First-principles data

uncovered GaAs(110) surface, reaction TiCl4 → TiCl3* + Cl* (dissociative adsorption), surface supercell of 1.35 nm² by r2SCAN+rVV10 → d(Ti–As) at the TS (bond formed) 2.49 Å, d(Cl–Ga) at the TS (bond formed) 2.27 Å, R(Ti-Cl) in the transition-state geometry, bond broken 2.99 Å, lower bound on ν_imag at the transition state 63 1/cm
hydroxylated monoclinic HfO2(001), with 7.6 bridging OH per nm², Cl atom (bonded to Mo) of intact adsorbed MoO2Cl2, coverage 0.95 per nm² by r2SCAN ΔSCF on r2SCAN+rVV10 geometries (remark: not checked against measurements) → ΔBE(Cl 2p3/2) vs. Cl bonded to Mo in MoO2Cl2(g) -2.27 eV, initial-state component of the Cl 2p3/2 binding energy shift with respect to Cl bound to Mo in gaseous MoO2Cl2 -0.96 eV, core-hole screening part of the Cl 2p3/2 CLS relative to Cl bonded to Mo in an isolated MoO2Cl2 molecule -1.31 eV
adsorbed SiHI2 on Si-terminated NiSi2(111) carrying 6.1 pre-adsorbed I per nm², A = 1.15 nm² by r2SCAN+rVV10//rev-vdW-DF2 (remark: the same calculation in rev-vdW-DF2 missed its lab check on clean surfaces) → formation energy E_f with respect to gaseous HI, SiH4 and H2 -1.72 eV, change in E_ads with respect to the pristine surface (positive = less strongly bound) 0.88 eV
Sc2O3 (amorphous), reaction Sc-O + HF → Sc-F + H-O of one molecule with one Sc-O bond, for one 2.06 Å bond chosen for a low-energy transition state, attacked Sc bonded to 6 O, leaving O bonded to 4 Sc at 98°, 103° and 145° to that bond by rev-vdW-DF2 on r2SCAN+rVV10 geometries (remark: the same calculation in r2SCAN+rVV10 missed its lab check on reaction energies; a learned potential made the glass; other bonds change too; the search is unsure in glasses with a metal; the molecule falls apart with no barrier; the attacked bond doesn't fully break) → energy of reaction from the separated gas molecule and glass, negative when energetically favored -1.49 eV
fluorinated wurtzite ZnO(10-10) with 11.9 F per nm², surface Zn atom (bonded to 2 F and O, and to F of the adsorbate; 1.1 Å below the adsorbate-free surface's top heavy atom) beside reacted F2 (split into 2 × F (on Zn)), surface concentration Γ = 0.75 nm⁻² by r2SCAN on r2SCAN+rVV10 geometries (remark: the surface is metastable, as it has a lower form; other products may be lower) → ground-state QTAIM charge of Zn 1.44 e, final-state Bader charge of Zn, including the core-hole charge 2.04 e
uncovered (110) surface of SnO2 with the rutile structure, ordered monolayer of the amine C10H6F17N (R-NH2 → RNH2*, R = 1H,1H,2H,2H-perfluorodecyl) by rev-vdW-DF2 (remark: this kind of calculation missed its lab check; sensitive to the slab's thickness) → packing density with the lowest energy per molecule among 1.86, 2.33 and 3.11 2.33 molecules/nm²
melt-quenched amorphous InGaZnO4 (quench rate 3 K/ps), hydroxyl's O at an O vacancy holding two H (charge +2) by LAK ΔSCF on r2SCAN geometries (remark: a learned potential made the glass; some sites include a lasting rearrangement of the glass) → 1σ of the O 1s CLS (N = 8 sites) 0.47 eV
molybdenite (MoS2) (P63/mmc, #194), complex formed by a S vacancy and a H interstitial, 2H polytype, lattice parameters from experiment, C3v defect in the +1 charge state by RPBE → mean H–Mo distance (defect H to 3 Mo neighbours) 2.048 Å
InGaZnO4 (R3m) with H on 1% of the O sites (4.9×10²⁰ cm⁻³), crystal with Ga and Zn in separate layers, periodic array of neutral dopants, site beside 1 Ga and 3 Zn, at the undoped r2SCAN lattice, no spin-orbit coupling by r2SCAN (remark: not checked against measurements) → electron Fermi energy referenced to the conduction band edge 0.721 eV
dimerized Ge(100) slab (2×1 reconstruction, one terminal H per dimer atom), band of the Ge-Si stretch of Si bonded to three C and Ge (one mode per cell) at the reacting site after the step Ge-H* + SiMe3(NMe2) → Ge-SiMe3* + HNMe2, simulation cell of 1.3 nm² by rev-vdW-DF2 (remark: the product may have lower forms) → average interatomic distance in the bonds that stretch 2.419 Å
SiC (P63mc), 6H polytype, in tension along [0001], other stresses relaxed by r2SCAN → bond distance r_Si–C (bond with the largest elongation, ε_tensile = 12.5%) 2.150 Å, bond distance r_Si–C (bond with the largest elongation, ε_tensile = 15%) 2.234 Å, bond distance r_Si–C (bond with the largest elongation, ε_tensile = 15.7%) 2.259 Å, bond distance r_Si–C (bond with the largest elongation, ε_tensile = 16.2%) 2.279 Å, bond distance r_Si–C (bond with the largest elongation, ε_tensile = 16.9%) 2.309 Å, bond distance r_Si–C (bond with the largest elongation, ε_tensile = 17.5%) 2.335 Å
wurtzite Al0.67Sc0.33N(0001) capacitor with short-circuited Pt(111) electrodes, 8 cation monolayers, zigzag cation ordering, fcc Pt electrodes strained to the film's in-plane lattice, abrupt single-domain, electrode metal of the first plane at the top interface swapped for Mo, P pointing from the bottom interface toward the top one by TASK on r2SCAN+rVV10 geometries (remark: not checked against measurements; an electrode reconstructed) → out-of-plane electric field in the film (negative when opposite to the polarization) -2.4 MV/cm